Calculated properties

C14H26N2O12Zn [P-1, no. 2]
functional: HSE06
calculated band gap: 4.22 eV

La4SnSbN [Cmcm]
functional: r²SCAN+rVV10
calculated band gap: 0.00 eV

Ba2GeTe5 [Pnma, no. 62]
functional: HSE06
calculated band gap: 0.22 eV

intermetallic Pt2CuAu6 [C2/m, no. 12]
functional: r2SCAN
calculated band gap: 0.00 eV

KVO2(SeO4)·H2O [P21/c, no. 14]
functional: HSE06
calculated band gap: 4.49 eV

zinc-blende BeS [F-43m, no. 216]
functional: HSE06
calculated band gap: 4.09 eV
experiment: band gap = 5.5 eV

C6H7ClN2O2 [P-1, no. 2]
functional: r²SCAN+rVV10
calculated band gap: 2.80 eV

K2PdBrF3 [Amm2]
functional: HSE06
calculated band gap: 2.57 eV

LiVCoGa [F-43m]
functional: HSE06
calculated band gap: 1.35 eV

SrCo2(HAsO4)(AsO4)(OH)·H2O [P21/c]
functional: HSE06
calculated band gap: 4.24 eV

Hf4ZrN4 [I4/m]
functional: HSE06
calculated band gap: 0.00 eV

MgGa2S4 (magnesium gallium sulfide) [I-42m, no. 121]
functional: HSE06
calculated band gap: 3.22 eV

BaFeF6 (barium iron fluoride) [I4/mmm, no. 139]
functional: r²SCAN+U
calculated band gap: 0.34 eV

intermetallic LaRhPtSn2 [P4/nmm, no. 129]
functional: HSE06
calculated band gap: 0.00 eV

Tl4ScCl7 [C2/m]
functional: HSE06
calculated band gap: 3.64 eV

intermetallic Rh3Ir [Cmmm, no. 65]
functional: HSE06
calculated band gap: 0.00 eV

Li2InI3 (lithium indium iodide) [C2/m, no. 12]
functional: r²SCAN+rVV10
calculated band gap: 3.05 eV

intermetallic Hf3Au4Sn4 [I-42m, no. 121]
functional: HSE06
calculated band gap: 0.56 eV

intermetallic PaTc2Ga [P4/mmm, no. 123]
functional: r2SCAN
calculated band gap: 0.00 eV

ordered Ta0.5Nb0.5S2 [Pm, no. 6]
functional: HSE06
calculated band gap: 0.61 eV

CoPtSnO6 [P42nm]
functional: HSE06
calculated band gap: 0.78 eV

TlBiMn2O6 (thallium bismuth manganese oxide) [R3, no. 146]
functional: HSE06
calculated band gap: 0.76 eV

4H-ZnSe
functional: HSE06
calculated band gap: 2.44 eV
experiment: ZnSe (F-43m): band gap = 2.58 eV (298 K, direct)

LaPtO3 (lanthanum platinum oxide) [Pbcm, no. 57]
functional: HSE06
calculated band gap: 1.00 eV

perovskite MnSnO3 [Pnma, no. 62]
functional: HSE06
calculated band gap: 2.48 eV

CuC5NH3I4 [P-1, no. 2]
functional: HSE06
calculated band gap: 2.01 eV

Mn3FeN [Pm-3m]
functional: r2SCAN
calculated band gap: 0.00 eV

intermetallic MgAg2Ga8 [C2/m, no. 12]
functional: HSE06
calculated band gap: 0.00 eV

Na2Sn3Br8 [C2/m]
functional: HSE06
calculated band gap: 3.12 eV

Mg4NF5 [C2/m, no. 12]
functional: HSE06
calculated band gap: 3.59 eV

LaCe2Pd2Cu2Si4 [Immm, no. 71]
functional: r2SCAN
calculated band gap: 0.00 eV

Tl2CdF8 (thallium cadmium fluoride) [C2/m, no. 12]
functional: HSE06
calculated band gap: 3.58 eV